Simulation summary

Cs2NaRhI6 (Fm-3m, no. 225) / r2SCAN+rVV10 / calculated least direct gap with spin-orbit coupling 0.81 eV
TlCu2BrCl2 (P2_1/m, no. 11) / r2SCAN+rVV10 / calculated least direct gap with spin-orbit coupling 2.03 eV
Rb6Au3BrCl2 (C2/m, no. 12) / r2SCAN+rVV10 / calculated least direct gap with spin-orbit coupling 3.18 eV
PbTiWO6 (P-31c, no. 163) / r2SCAN / calculated least direct gap with spin-orbit coupling 2.18 eV
YAuSnS3 (Cmcm, no. 63) / r2SCAN / calculated least direct gap with spin-orbit coupling 1.13 eV
Y2CI2 (P-3m1, no. 164) / r2SCAN+rVV10 / calculated least direct gap with spin-orbit coupling 1.14 eV
RbICl6 (C2/c, no. 15) / r2SCAN+rVV10 / calculated least direct gap with spin-orbit coupling 2.24 eV
In2Sn2Se5 (C2/m, no. 12) / r2SCAN+rVV10 / calculated least direct gap with spin-orbit coupling 0.40 eV
Ra3In2O5Cl2 (I4/mmm, no. 139) / r2SCAN / calculated least direct gap with spin-orbit coupling 2.29 eV
TlSrSBr (R3m, no. 160) / r2SCAN+rVV10 / calculated least direct gap with spin-orbit coupling 2.90 eV
Rb2KNaI4 (P2/m, no. 10) / r2SCAN+rVV10 / calculated least direct gap with spin-orbit coupling 4.00 eV
RbLiPb2I6 (R3) / r2SCAN+rVV10 / calculated least direct gap with spin-orbit coupling 1.60 eV
Rb2HgSe2 (Ibam) / r2SCAN+rVV10 / calculated least direct gap with spin-orbit coupling 1.63 eV
AuInS2 (P2/c) / r2SCAN / calculated least direct gap with spin-orbit coupling 1.25 eV
C16H14INS (P-1, no. 2) / r2SCAN+rVV10 / calculated least direct gap with spin-orbit coupling 1.36 eV
Na2AgScI6 (R3, no. 146) / r2SCAN+rVV10 / calculated least direct gap with spin-orbit coupling 2.37 eV